Computed values

the gas-phase dissociative ionization e⁻ + TeOF → TeF + O⁺ + 2 e⁻ | ωB97M-V//ωB97X-D3(BJ) (remark: not checked against measurements) | reaction threshold energy from thermochemistry at 0 K: 17.54 eV
gas-phase dissociative electron attachment e⁻ + SnMeBr → SnBr + CH3⁻ | B2GP-PLYP-D3(BJ)//ωB97X-D3(BJ) (remark: not checked against measurements) | reaction threshold energy from thermochemistry at 0 K: 2.34 eV
ion-pair production in the gas phase (e + Rh(CO)(N2) → N2⁺ + Rh(CO)⁻ + e) | B2GP-PLYP-D3(BJ)//ωB97X-D3(BJ) (remark: not checked against measurements) | reaction threshold energy from thermochemistry at 0 K: 14.88 eV
gas-phase reaction e + RuOCl4 → RuOCl3 + Cl⁺ + 2e | CCSD(T)//ωB97X-D3(BJ) (remark: not checked against measurements; some of this molecule's thresholds have a large triples correction) | reaction threshold energy from thermochemistry at 0 K: 14.54 eV
dissociative ionization of gas-phase ZrCl4(C2H4) by electron impact to give ZrCl3(C2H4)⁺ + Cl + 2e⁻ | B2GP-PLYP-D3(BJ)//ωB97X-D3(BJ) (remark: not checked against measurements) | reaction threshold energy from thermochemistry at 0 K: 11.19 eV
the gas-phase ion-pair formation e⁻ + BF3(OH2) → BF3⁻ + H2O⁺ + e⁻ | PBE0-D3(BJ)//ωB97X-D3(BJ) (remark: not checked against measurements) | reaction threshold energy from thermochemistry at 0 K: 13.16 eV
gas-phase dissociative ionization e⁻ + W(O)Me → WO⁺ + CH3 + 2 e⁻ | PBE0-D3(BJ)//ωB97X-D3(BJ) (remark: not checked against measurements) | reaction threshold energy from thermochemistry at 0 K: 10.66 eV
the gas-phase dissociative ionization e⁻ + Fe(CO)4(PH3) → Fe(CO)4⁺ + PH3 + 2 e⁻ | r2SCAN-D4//ωB97X-D3(BJ) (remark: not checked against measurements; the double hybrid and the other functionals disagree; a ground state's spin is unsure) | reaction threshold energy from thermochemistry at 0 K: 9.28 eV
the gas-phase ion-pair formation e⁻ + SnCl4(OMe2) → SnCl3(OMe2)⁺ + Cl⁻ + e⁻ | ωB97M-V//ωB97X-D3(BJ) (remark: not checked against measurements) | reaction threshold energy from thermochemistry at 0 K: 6.80 eV
gas-phase DEA channel Zr(SiH3)Cl3 + e⁻ → ZrCl3⁻ + SiH3 | B2GP-PLYP-D3(BJ)//ωB97X-D3(BJ) (remark: not checked against measurements; a ground state's spin is unsure; spin-contaminated) | reaction threshold energy from thermochemistry at 0 K: 1.12 eV
gas-phase ion-pair formation e⁻ + SbH2(SMe) → SbH(SMe)⁺ + H⁻ + e⁻ | ωB97M-V//ωB97X-D3(BJ) (remark: not checked against measurements) | reaction threshold energy from thermochemistry at 0 K: 9.34 eV
gas-phase ion-pair formation e⁻ + TaMeCl2 → TaMeCl⁺ + Cl⁻ + e⁻ | PBE0-D3(BJ)//ωB97X-D3(BJ) (remark: not checked against measurements; a ground state's spin is unsure) | reaction threshold energy from thermochemistry at 0 K: 8.54 eV
AlI2⁻ formation by electron attachment to gas-phase AlI3 with loss of a neutral iodine atom | PBE0-D3(BJ)//ωB97X-D3(BJ) (remark: not checked against measurements) | reaction threshold energy from thermochemistry at 0 K: 0.74 eV
gas-phase dissociative electron attachment e⁻ + SiH3(hmds) → SiH2(hmds)⁻ + H, hmds: bis(trimethylsilyl)amido | r2SCAN-D4//ωB97X-D3(BJ) (remark: not checked against measurements) | reaction threshold energy from thermochemistry at 0 K: 2.37 eV
the gas-phase dissociative ionization e⁻ + Fe(CO)(NO) → Fe(CO)⁺ + NO + 2 e⁻ | B2GP-PLYP-D3(BJ)//ωB97X-D3(BJ) (remark: not checked against measurements) | reaction threshold energy from thermochemistry at 0 K: 8.12 eV
gas-phase dissociative ionization e⁻ + SiMe2(NEtMe) → SiMe2 + NEtMe⁺ (rearranged) + 2 e⁻ | r2SCAN-D4//ωB97X-D3(BJ) (remark: not checked against measurements) | reaction threshold energy from thermochemistry at 0 K: 8.31 eV
the gas-phase ion-pair formation e⁻ + Si(OMe)3(OtBu) → Si(OMe)2(OtBu)⁺ + OCH3⁻ + e⁻ | r2SCAN-D4//ωB97X-D3(BJ) (remark: not checked against measurements) | reaction threshold energy from thermochemistry at 0 K: 9.51 eV
dissociative ionization of gas-phase RuH2(PF3)4 by electron impact to give RuH(PF3)4⁺ + H + 2e⁻ | r2SCAN-D4//ωB97X-D3(BJ) (remark: not checked against measurements) | reaction threshold energy from thermochemistry at 0 K: 10.41 eV
the gas-phase dissociative electron attachment e⁻ + TeCl(NH2) → Te(NH2)⁻ + Cl | ωB97M-V//ωB97X-D3(BJ) (remark: not checked against measurements) | reaction threshold energy from thermochemistry at 0 K: 1.21 eV
dissociative ionization of gas-phase HONO by electron impact to give N(OH)⁺ + O + 2e⁻, parent molecule: nitrous acid | CCSD(T)//ωB97X-D3(BJ) | reaction threshold energy from thermochemistry at 0 K: 15.19 eV
gas-phase dissociative electron attachment e⁻ + PH(NHMe)2 → PH(NHMe) + NHMe⁻ | CCSD(T)//ωB97X-D3(BJ) (remark: not checked against measurements) | reaction threshold energy from thermochemistry at 0 K: 2.71 eV
dissociative electron attachment to gas-phase YI2 yielding I⁻ and YI | ωB97M-V//ωB97X-D3(BJ) (remark: not checked against measurements) | reaction threshold energy from thermochemistry at 0 K: 0.51 eV
gas-phase DEA channel CH2ClCH2Cl + e⁻ → CH2ClCH2⁻ (as loosely bound fragments) + Cl, parent molecule: 1,2-dichloroethane | r2SCAN-D4//ωB97X-D3(BJ) (remark: not checked against measurements) | reaction threshold energy from thermochemistry at 0 K: 0.68 eV
the gas-phase dissociative electron attachment e⁻ + MeCpH → MeCp⁻ + H, parent molecule: 1-methylcyclopentadiene | ωB97M-V//ωB97X-D3(BJ) (remark: not checked against measurements) | reaction threshold energy from thermochemistry at 0 K: 1.78 eV